elementary step cyclo-C5* → CCCCC* on the Ir(111) surface, ring-C5: a ring of bare carbon atoms
functional: r2SCAN+rVV10//rev-vdW-DF2
remark: not checked against measurements
ΔrE for separately adsorbed species: -1.33 eV

normal spinel magnesium aluminium oxide, Ba_Mg
functional: DFT (r2SCAN)
distance between Ba and its nearest neighbor O in the +1 charge state: 2.20 Å
Ba off-site displacement, q = +1: 0.16 Å
distance between Ba and its nearest neighbor O in the 0 charge state: 2.25 Å
Ba off-site displacement, q = 0: 0.01 Å

bare (110) face of RuAl, surface Ru atom (bonded to 6 Al and 4 Ru, and to N of the adsorbate; 0.1 Å above the adsorbate-free surface's top heavy atom) beside reacted NO (split into N (on Al and Ru) and O (on Al and Ru)), surface concentration Γ = 1.00 nm⁻²
functional: r2SCAN ΔSCF on r2SCAN+rVV10 geometries
remark: its lab check passed, but had no case like this; other products may be lower
EB(Ru 3d5/2) − EB(substrate Ru 3d5/2): 0.84 eV
Ru 3d5/2 CLS in the initial-state approximation, relative to the substrate peak: 0.88 eV
final-state relaxation term in BE(Ru 3d5/2) − BE(substrate Ru 3d5/2): -0.04 eV

a-SiO₂ slab with 4.1 surface OH per nm², reaction [C4H10O3P]* + Mo(CO)6 → [C4H10O3P]Mo(CO)5* + CO at a full inhibitor layer of butylphosphonic acid (bound by BuPO3H2 + OH* → PC4H10O3* + H2O; 3.4 per nm²), less one molecule per cell,, supercell area of 1.45 nm²
functional: HSE06-D3(BJ)//r2SCAN+rVV10
remark: not checked against measurements; an unconfirmed saddle; one patch of a glass that a learned potential made; the slab has a lower form
ETS relative to the separated reactants: 0.39 eV
transition-state energy relative to the adsorbed state: 1.29 eV